{"formula": "CuHg2AlTe4", "sg": "I-42m", "xc": "r²SCAN", "density [g/cm³]": 6.67, "decomposition energy (negative if stable) [meV per atom]": 9, "cohesion energy [eV atom⁻¹]": 2.49}
{"formula": "ScCr8Ti7F48", "sg": "P-1", "xc": "r²SCAN+U", "heat of formation [eV atom⁻¹]": -3.4}
{"formula": "Ca3Al2TiSi3O13F2", "sg": "Cc", "xc": "HSE06", "calculated energy gap [eV]": 5.2}
{"formula": "pyrochlore Y2Ti2O7", "sg": "Fd-3m", "case": "interstitial He", "xc": "SCAN", "change in total magnetic moment of the cell on adding one He atom [Bohr magnetons]": 0.00}